Computed values

We ran DFT-PBEsol on magnesium zinc oxide (Mg5ZnO6) in No. 65 (at 5 gigapascals) and found that its static dielectric constant is 10.7. We ran DFT (r2SCAN) on gallium aluminum tin oxide (Ga2Al2SnO8) in No. 12 and found that its static dielectric constant is 9.0.